Computed values

r2SCAN+rVV10 predicts that C16H6F10N2 in P-1 has a 44 component of the elastic stiffness tensor in Voigt notation of 11.4 GPa, a 55 component of the elastic stiffness tensor in Voigt notation of 4.4 GPa, a 66 component of the elastic stiffness tensor in Voigt notation of 7.1 GPa, a 14 component of the elastic stiffness tensor in Voigt notation of -1.1 GPa, a 15 component of the elastic stiffness tensor in Voigt notation of 0.2 GPa and a 16 component of the elastic stiffness tensor in Voigt notation of 1.9 GPa.
r2SCAN gives La3PdSn3Ge2 in P-62m, hexagonal a La 5d orbital occupancy per atom of 2.1, a barycentre of the filled part of the La 5d band referenced to the Fermi energy of -2.49 eV, a La 4f orbital occupancy per atom of 0.2, a barycentre of the filled part of the La 4f band referenced to the Fermi energy of -1.76 eV, a Pd 4d orbital occupancy per atom of 9.3 and a barycentre of the filled part of the Pd 4d band referenced to the Fermi energy of -3.49 eV.
HSE06 gives C2H16B9N in P2_1, monoclinic a calculated minimum direct band gap of 4.58 eV and a calculated band gap including spin-orbit coupling of 4.53 eV.
r2SCAN+U predicts that NaUF5 in P2_1/c, monoclinic has a magnetic moment at the U site of 1.63 μB.
HSE06 gives Tl4GaBr5 in I4/mmm, tetragonal a calculated E_gap of 2.5 eV.
r2SCAN+rVV10 predicts that Rb3Ce2USe6 in C2/m, monoclinic has a magnetization of 0.15 T.
r2SCAN predicts that TaSbO4 in Cmc21 has a ΔE_hull of 57 meV atom⁻¹, an E_coh of 6.01 eV per atom, a theoretical density of 7.34 g/cc and a heat of formation with spin-orbit effects included of -2.356 eV per atom. In the lab, TaSbO4 (stibiotantalite, Pna21) shows a density of 7.5 g/cm³.
r2SCAN gives Ru2Rh in Cmcm, orthorhombic an average Bader volume per Ru atom of 13.4 Å³ and an average Bader volume per Rh atom of 13.9 Å³.
r2SCAN+rVV10 predicts that Rb2CrU2Se6 in C2/m, monoclinic has a magnetic moment at the Cr site of 3.15 μB and a magnetic moment at the U site of 2.30 μB.
r2SCAN+rVV10 gives Cs2NbI4Br2 in I4/mmm, tetragonal a largest sphere-integrated spin magnetic moment of 0.67 μB.
HSE06 predicts that K3YbV2O8 in P-3m1, trigonal has a calculated E_gap of 4.8 eV.
r2SCAN+rVV10 predicts that TlCdBr3 in Pnma, orthorhombic has an average Bader volume per Tl atom of 30.1 Å³, an average Bader volume per Cd atom of 17.0 Å³ and an average Bader volume per Br atom of 33.4 Å³.
r2SCAN gives La3IrPd2Sn3 in P-62m a N(EF) of 0.34 per eV per atom.
r2SCAN+SOC predicts that C13H15NO5S in P-1, triclinic has a SOC-corrected r2SCAN band gap of 2.76 eV.
r2SCAN predicts that Ti2FeB2 in Cmmm has a cell volume per atom of 10 A^3/atom.
r2SCAN predicts that Pd5Se8 in F-43m has a Pd 4d orbital occupancy per atom of 8.8, a barycentre of the filled part of the Pd 4d band referenced to the Fermi energy of -3.81 eV, a Se 4p orbital occupancy per atom of 4.3 and a barycentre of the filled part of the Se 4p band referenced to the Fermi energy of -3.50 eV.